{"formula": "BaSi", "sg": "Cmcm", "case": "(100) facet, 7.6 Å film", "xc": "PBE+D3", "density of states within about 0.2 eV of the Fermi level [states/eV per atom]": 0.875}